Computed values

gas-phase reaction Al(mmp)3 → Al(mmp)2 + mmp, mmp: 1-methoxy-2-methyl-2-propoxo; ωB97M-V//PBE0-D3(BJ) (remark: not checked against measurements); bond dissociation enthalpy at 298 K: 538.1 kJ/mol; Gibbs energy of reaction at 298 K and 1 bar: 473 kJ/mol; Gibbs energy of reaction at 500 K and 1 bar: 427 kJ/mol; Gibbs energy of reaction at 700 K and 1 bar: 380 kJ/mol